PET-OMat-S (machine-learned potential) gives L12 NbRu3 (Pm-3m) a lowest ω_opt(Γ) (< 0 if imaginary) of 115.3 cm-1. r2SCAN meta-GGA gives NbAu₅ (Cmmm) a lowest ω_opt(Γ) (< 0 if imaginary) of 52.52 cm-1. r2SCAN meta-GGA gives CaHgCl₂ (R3̄m) ([0001]–[112̄0] shear strain: +1.12%) a lowest ω_opt(Γ) (< 0 if imaginary) of 16.19 cm-1, a mean high-frequency relative permittivity of 3.105 and a direction-averaged n(0) of 1.762. PET-OMat-S (machine-learned potential) gives FeN₄ (P1̄) (-2% (001) biaxial strain) a lowest ω_opt(Γ) (< 0 if imaginary) of 364.4 cm-1. r2SCAN+D3(BJ) predicts that H₆O₂ICl (R3m) (-3% (0001) biaxial strain) has a lowest ω_opt(Γ) (< 0 if imaginary) of 68.78 cm-1. r2SCAN meta-GGA gives InAlPAs (P3m1) (+3% shear strain between [1-100] and [0001]) a lowest ω_opt(Γ) (< 0 if imaginary) of 43.96 cm-1, a mean high-frequency relative permittivity of 8.908 and a direction-averaged n(0) of 2.985. HSE06 hybrid DFT predicts that Ti2NbSi2 (P4/mbm) (+1.5% uniaxial strain along [110]) has a lowest ω_opt(Γ) (< 0 if imaginary) of 124.5 cm-1. r2SCAN meta-GGA predicts that ZnAlBO₄ (I4̄) (at 8 GPa) has a lowest ω_opt(Γ) (< 0 if imaginary) of 196.0 cm-1, a mean high-frequency relative permittivity of 2.970, a direction-averaged n(0) of 1.723 and a birefringence Δn (ne − no) of -0.004. DFT (PBEsol) gives RbTlTe (R3m) a lowest ω_opt(Γ) (< 0 if imaginary) of 63.01 cm-1, a mean high-frequency relative permittivity of 6.601 and a direction-averaged n(0) of 2.569. vdW-DF-C09 predicts that NiSnF6 (R-3) (-3% uniaxial strain along [0001]) (remark: doubtful: it relaxed to a cell whose proportions differ from the given one's by over 8%) has a lowest ω_opt(Γ) (< 0 if imaginary) of 142.1 cm-1. DFT (PBEsol) gives Hf₃TiC₂Ge₂ (P3m1) a lowest ω_opt(Γ) (< 0 if imaginary) of 65.31 cm-1, a basal-plane ρe-ph at 300 K of 19.77 μΩ·cm, a c-axis electron-phonon resistivity at 300 K of 26.44 μΩ·cm, a λep of 0.400 and an average distance an electron travels between collisions at 300 K of 7.286 nm. r2SCAN meta-GGA predicts that Nb₂PdSi₂ (Immm) (-0.75% uniaxial deformation along [100]) has a lowest ω_opt(Γ) (< 0 if imaginary) of 103.7 cm-1.